Simulation summary

| Compound | System | Theory | Remark | ΔE_f at the electrode E_F, fcc Al and hcp Hf as chemical-potential references [eV] |
|---|---|---|---|---|
| Al on Hf's site in a stack of monoclinic HfO2(010) between TiN(001) electrodes with 7.5 more O per nm² | 8.5 Å from the electrode's outer plane at interface 1, in the monoclinic HfO2, at a site bonded to 7 O, 9.4×10¹³ per cm² | r²SCAN | one site in one model; not checked against measurements | 2.87 |